DFT results

Within HSE06 hybrid DFT, trigonal Bi$_2$Mg$_2$Ba in P-3m1, no. 164 (carriers: holes) is found to have a HSE06 hole effective mass along the lightest direction of 0.19 m_0, a HSE06-calculated hole mass m$_h$ along the highest-mass direction of 0.40 m_0, an assured hole density-of-states effective mass (HSE06) of 0.22 m_0, a HSE06 hole complexity factor of 0.9, an assured p-type complexity factor at the HSE06 level of 0.9 and a min[E$_{VB1}$(k) − E$_{VB2}$(k)] for the top two valence bands near the VBM (HSE06) of 0.07 eV.